First-principles data

When PbGdF$_{5}$ (space group C2/c) is calculated with DFT-HSE06, the calculated VBM–CBM gap is 6.5 eV.
When Ba$_{6}$PtIn$_{2}$O (space group Fm$\bar{3}$m) is calculated with DFT-r2SCAN, the calculated VBM–CBM gap is 0.0 eV.
We ran DFT-HSE06 on MnIn2SbO8 (space group Cmmm) and found that its calculated VBM–CBM gap is 0.2 eV.
When Mn$_{3}$V(PO$_{4}$)$_{4}$ (space group Pm) is calculated with DFT-HSE06, the calculated VBM–CBM gap is 1.7 eV.
When CaVO(AsO$_{4}$) (space group P2$_{1}$) is calculated with DFT-HSE06, the calculated VBM–CBM gap is 2.2 eV.
When Pd$_{3}$ScS$_{4}$ (space group Pm$\bar{3}$n) is calculated with DFT-r2SCAN, the calculated VBM–CBM gap is 0.0 eV.
We ran DFT-HSE06 on CuF$_{3}$ (space group C2/m) and found that its calculated VBM–CBM gap is 3.8 eV.
We ran DFT-HSE06 on Li$_{3}$PrP$_{2}$ (space group P$\bar{3}$m1) (remark: 4f levels left out) and found that its calculated VBM–CBM gap is 0.7 eV.